{"formula": "tetragonal ZrO2 in P42/nmc with Al at 3.12% and Gd at 3.12% of the cation sites and O vacancies at 1.56% of the O sites for charge neutrality", "case": "stress-free, Zr30AlGdO63 SQS supercell, one configuration", "xc": "HSE", "remark": "not checked against measurements", "shortest edge of the pseudocubic cell [Å]": 5.081, "middle edge of the pseudocubic cell [Å]": 5.081, "longest edge of the pseudocubic cell [Å]": 5.198}
{"formula": "gas-phase ion-pair formation e⁻ + V(NEtMe)4 → V(NEtMe)3⁻ + NEtMe⁺ (rearranged) + e⁻", "xc": "r²SCAN-D4//ωB97X-D3(BJ)", "remark": "not checked against measurements", "thermochemical threshold energy at 0 K [eV]": 7.83}
{"formula": "adsorbed IrF5 on Ir(111)", "xc": "rev-vdW-DF2", "remark": "this method missed its lab check on binding energies", "harmonic free energy of adsorption at 10 Pa (200 °C) [eV]": -2.20, "harmonic free energy of adsorption at 10 Pa (300 °C) [eV]": -1.90, "harmonic free energy of adsorption at 10 Pa (400 °C) [eV]": -1.61}
{"formula": "H-covered Co(0001) (1 ML, fcc sites)", "case": "reaction SiMe3(NMe2) → C5H14NSi* + H* (by C-H scission; SiMe3(NMe2) = (dimethylamino)trimethylsilane), 0.84 nm² surface unit cell, gas-phase pressure of 10 Pa", "xc": "transition-state theory on optB88-vdW//r²SCAN+rVV10", "remark": "r2SCAN+rVV10 missed its lab check on sticking probabilities; another reaction may be faster", "Arrhenius activation energy of the reaction from the adsorbed state (250 °C) [eV]": 1.90, "log10 of the rate constant of the reaction from the adsorbed state in s⁻¹ (250 °C)": -5.6, "log10 of the reaction probability per collision (250 °C)": -15.9}
{"formula": "a-InGaZnO4 with 6.9 OH/nm²", "case": "reaction O-H* + In(acac)3 → O-In(acac)2* + Hacac (first ligand exchange), in-plane supercell area 1.16 nm²", "xc": "r²SCAN+rVV10", "remark": "not checked against measurements; one patch of a glass that a learned potential made", "adsorption energy before reaction (negative if bound) [eV]": -1.97, "reaction energy (from the separated reactants to the separated products) [eV]": -1.08, "reaction energy (from the separated reactants to the adsorbed products, before desorption) [eV]": -1.40, "desorption energy of the gaseous product [eV]": 0.31}
{"formula": "loss of one F atom from adsorbed MoOF to the Mo(111) surface, leaving MoO* and F*", "xc": "rev-vdW-DF2", "remark": "this method puts whole depositions too far uphill", "reaction energy (each species adsorbed separately) [eV]": 0.26}
{"formula": "clean NiAl(110)", "case": "surface Ni atom (bonded to 8 Al and 6 Ni; 2.1 Å below the surface's top heavy atom; one of 8 alike)", "xc": "RPBE ΔSCF on r²SCAN+rVV10 geometries", "remark": "its lab check passed, but had no case like this", "core-level Ni 2p3/2 binding energy (from the Fermi level, calibrated to one measured line) [eV]": 852.82, "core-level Ni 2p3/2 binding-energy shift (relative to the substrate's own line) [eV]": -0.05}
{"formula": "alpha-quartz SiO2", "sg": "P3_221", "case": "Si-site Cu (CuSi), ground-state structure at each charge state q", "xc": "HSE", "remark": "the supercell may bias an open shell's anisotropy; not checked against measurements", "transition level above the valence band top at a hydrostatic volume change of -1.5% (-1/-2) [eV]": 4.343, "transition level above the valence band top at a hydrostatic volume change of +1.5% (-1/-2) [eV]": 4.313, "transition level above the valence band top at -2% biaxial strain in the (001) plane (-1/-2) [eV]": 4.348, "transition level above the valence band top at +2% biaxial strain in the (001) plane (-1/-2) [eV]": 4.306, "transition level above the valence band top at -1% strain under uniaxial stress along [100] in the most favourable orientation (-1/-2) [eV]": 4.330, "transition level above the valence band top at +1% strain under uniaxial stress along [100] in the most favourable orientation (-1/-2) [eV]": 4.313}
{"formula": "dissociation of adsorbed SiBr2Cl2 into SiBr2Cl* and Cl* on Si-terminated t-MoSi2(112) (tetragonal)", "xc": "harmonic transition-state theory on r²SCAN+rVV10//rev-vdW-DF2", "remark": "the same calculation in rev-vdW-DF2 missed its lab check on barriers", "log10 of the forward rate constant in s⁻¹ (200 °C)": 3.8, "log10 of the forward rate constant in s⁻¹ (300 °C)": 5.5, "log10 of the forward rate constant in s⁻¹ (400 °C)": 6.7, "log10 of the backward rate constant in s⁻¹ (300 °C, per site at unit coverages)": -8.7, "log10 of the reaction probability per collision from the gas (300 °C)": -7.3}
{"formula": "the gas-phase reaction cyclo[C(CH3)CH2CH2CH2CH2CH] → cyclo[C(CH3)CCHCH2CH2CH2] + H2", "xc": "PBE0-D3(BJ)", "remark": "not checked against measurements", "reaction enthalpy at 298 K [kJ/mol]": 304.5, "reaction entropy at 298 K and 1 bar [J/(mol K)]": 132}
{"formula": "gas-phase reaction B(tBu)3 → BH(tBu)2 + Me2C=CH2", "xc": "ωB97M-V//PBE0-D3(BJ)", "remark": "this method missed its lab check", "activation enthalpy at 298 K (one step) [kJ/mol]": 125.0, "Gibbs energy of activation at 298 K and 1 bar (one step) [kJ/mol]": 127, "Gibbs energy of activation at 500 K and 1 bar (one step) [kJ/mol]": 128, "Gibbs energy of activation at 700 K and 1 bar (one step) [kJ/mol]": 128}
{"formula": "Si", "case": "Sn-H pair (Sn_Si–H_i), charge +1, Cs symmetry, atom: the defect's H, with 1 Si and 1 Sn as neighbours", "xc": "r²SCAN", "on-site force constant (stiffest axis, with all other atoms held) [eV/Å²]": 17.0, "on-site force constant (middle axis, with all other atoms held) [eV/Å²]": 1.35, "on-site force constant (softest axis, with all other atoms held) [eV/Å²]": 0.26, "harmonic zero-point energy with H less that with D [meV]": 53}